First-principles data

With DD-r2SCAN, we obtain for a vacancy of Al in θ-Al2O3 (C2/m) (in its lowest form at each charge) (remark: the supercell may bias an open shell's anisotropy; not checked against measurements) a lowest principal value of the elastic dipole (positive if it expands the crystal) (charge -1, Fermi level at the valence band top) of -13.5 eV, a middle principal value of the elastic dipole (positive if it expands the crystal) (charge -1, Fermi level at the valence band top) of -3.9 eV and a highest principal value of the elastic dipole (positive if it expands the crystal) (charge -1, Fermi level at the valence band top) of 7.1 eV.
Calculations on an O vacancy decorated with NH near the interface of amorphous Al2O3 on amorphous InGaZnO4 (6.4 Å from interface 1 on the amorphous InGaZnO4 side) with HSE06 hybrid DFT (remark: one site in one model; the defect moves or rebonds away from this site; a lower structure may be missing; the passivant doesn't stay bonded at the defect; includes a wider rearrangement of the stack; not checked against measurements) yield a binding energy (positive if bound) relative to a free NH radical (Fermi level at the VBM of amorphous InGaZnO4) of 5.49 eV and a binding energy (positive if bound) relative to a free NH radical (Fermi level at mid-gap of amorphous InGaZnO4) of 2.87 eV.
Calculations on Hf on Ga's site in beta-Ga2O3 (C2/m) (octahedral Ga site, charge +1, no free-carrier scattering, 1e20 defects/cm³, 300 K, relaxation-time approximation) with r2SCAN + T-matrix and Boltzmann transport (remark: this method missed its lab check on dopants that give free carriers; the defect's scattering is probably a little low) yield a phonon frequency (below which 50% of the heat is carried) of 2.0 THz and a phonon mean free path (below which 50% of the heat is carried) of 60 nm.
Calculations on interstitial Si in β-Si3N4 (P63/m) (net spin 1 μB at charge -3 and 0 μB at charge -4, in a metastable form at charge -3) with r2SCAN + one-dimensional multiphonon theory with HSE06 coupling (remark: an unsure charge correction; the repulsion is overstated; such values missed their lab check badly, and real capture can be far faster) yield a direct multiphonon capture cross-section at 300 K (electron capture at charge -3) of 3.6e-23 cm².